Simulation summary

[PET-OMat-S+D3(BJ) (machine-learned potential)] HfSn3SSe7 (P3m1) (remark: without LO-TO splitting): ω_max(Γ) = 307 cm⁻¹
[MACE-MPA-0 (machine-learned potential)] tetragonal La2NiGa (P4/mmm, No. 123): lowest zone-centre optic mode frequency (negative when imaginary) = 46.36 cm⁻¹
[DFT (PBEsol)] cubic zinc telluride (F-43m, No. 216) (remark: doubtful): average ε∞ = 9.100, directionally averaged long-wavelength refractive index = 3.017 [measured: electronic permittivity 7.3 (optical dielectric constant), refractive index 3.1 (single crystal, at 590 nm)]
[DFT (r2SCAN)] cubic Nb6InSn (Pm-3, No. 200), under uniaxial strain of +2% in the [001] direction, other dimensions fixed: mean nearest-neighbour distance = 2.707 Å, shortest Sn–X distance (X in the first shell) = 2.972 Å, maximum first-shell Sn–neighbour separation r_max = 2.993 Å
[PET-OMAD-S (machine-learned potential)] hexagonal Na2Ag2SeTe (P-6m2, No. 187): cell volume per atom = 23 Å3/atom
[DFT (LDA)] tetragonal Al2Cu (I41/amd, No. 141) (remark: doubtful: it includes the strain energy of another functional's geometry): total-energy difference E − E_I4/mcm = 80.71 meV per atom
[DFT (LDA)] monoclinic YAlN2 (C2/m, No. 12): cell volume per atom = 13 Å3/atom
[r2SCAN+D3(BJ)-ATM] monoclinic CdHg5Se2Te4 (C2, No. 5): E_form = -0.3 eV per atom